With r2SCAN+SOC, we obtain for KTlS3 (Cmc21) a valence-band spin splitting Δv of 13 meV and a SOC-induced conduction-band spin splitting of 230 meV.
With r2SCAN+rVV10, we obtain for triclinic In5Ga2Bi4 (P-1) a C45 of 0.2 GPa, a C46 of -0.2 GPa and a C56 of -1.2 GPa.
Calculations on cubic HfFeCo4 (F-43m) with r2SCAN yield a D(EF) with spin-orbit interaction of 0.69 per eV per atom and a SOC-corrected cohesive energy of 5.03 eV/atom.
Calculations on Ta2PdPt9 (P4/mmm) with r2SCAN yield a D(EF) with spin-orbit interaction of 0.56 per eV per atom.
Calculations on rhombohedral Y8PtSb3Te4 (R-3m) with r2SCAN+rVV10 yield an average QTAIM atomic volume of Y of 16.8 Å3, an average QTAIM atomic volume of Pt of 38.3 Å3, an average QTAIM atomic volume of Sb of 41.3 Å3 and an average QTAIM atomic volume of Te of 41.9 Å3.
Calculations on rhombohedral Rb3NaCe3Se8 (R-3m) with r2SCAN+SOC yield a valence-band spin splitting Δv of 0.00 meV, a VB spin-splitting coefficient α of 0.00 eV Å, a SOC-induced conduction-band spin splitting of 0.00 meV and a linear spin-splitting coefficient of the conduction band of 0.00 eV Å.
With r2SCAN, we obtain for tetragonal Pt2NiIn (I4/mmm) an unscreened Drude plasma energy of 5.75 eV, a Q_LSP (−ε′/ε″) at 633 nm of 0.12, a solar absorptance of an opaque sample of 38 %, a T_vis of a 10 nm film of 20 % and an interband ε2 averaged over 800–2500 nm of 27.
With r2SCAN, we obtain for tetragonal Ru2Si (I4/mmm) a maximum ρλ over the transport axes of 8.51 ×10⁻¹⁶ Ω m².
With r2SCAN+SOC, we obtain for tetragonal TiFe4P2 (P4_2/mnm) a magnetocrystalline anisotropy K of 1.14 MJ/m³, a magnetocrystalline anisotropy energy of 0.15 meV per magnetic atom, a μ₀H_a of 2.3 T, a magnetic hardness parameter √(K/(μ₀M_s²)) of 0.97, a theoretical limit of the magnetic energy product (BH)_max of 301 kJ/m³ and a magnetization due to electron spin of 1.23 T.
Calculations on La3Ag3Au (Imm2) with r2SCAN yield a D(EF) with spin-orbit interaction of 0.81 per eV per atom.
With r2SCAN, we obtain for orthorhombic Y4GaSiN (Cmcm) a ΔHf of -1.0 eV/atom.
With r2SCAN shifted to the HSE06 gap, we obtain for monoclinic Cs2Cu(CO3)2 (C2/m) a long-wavelength limit of the optical refractive index n∞ of 1.65, an electronic dielectric constant of 2.73, a refractive index at a wavelength of 589 nm of 1.70, a long-wavelength Δn of 0.266, an optical birefringence at 589 nm of 0.339 and a constringence of 17.